Calculated properties

Formula, Space group, Functional, Volume [Å3/atom]
rhombohedral MnV2RuO6, R3, PBEsol, 9.8
orthorhombic W2CoNi, Pmmm, PBE, 13.3